Sr$_{2}$NiRu$_{3}$Ge$_{4}$ in C222 / MACE-MPA-0 (machine-learned potential) (remark: doubtful: the cell and its end members may not have kept one structure) / ΔH$_{mix}$ relative to SrRu$_{2}$Ge$_{2}$ (I4/mmm) and SrNi$_{2}$Ge$_{2}$ (I4/mmm) 1.289 meV/atom